Simulation summary

YAlN2 (P3m1) / rSCAN (remark: doubtful: it includes the strain energy of another functional's geometry) / formation energy -1.42 eV per atom
VFeBi (F4̄3m) / PET-OMat-S (machine-learned potential) / formation energy 0.24 eV per atom